DFT results

| Crystal | Space group | Theory | Calculated minimum direct energy gap less the fundamental gap with the dielectric-dependent range-separated hybrid DD-RSH-CAM [eV] |
|---|---|---|---|
| NaAlTe2 | Pna21 | DD-RSH-CAM with spin-orbit coupling | 0.00 |
| Cs2TeSe2 | Cmc21 | DD-RSH-CAM with spin-orbit coupling | 0.03 |
| InSI | Pmmn, #59 | DD-RSH-CAM with spin-orbit coupling | 0.08 |
| Zn(SeCN)2 | P2_12_12_1, #19 | DD-RSH-CAM with spin-orbit coupling | 0.00 |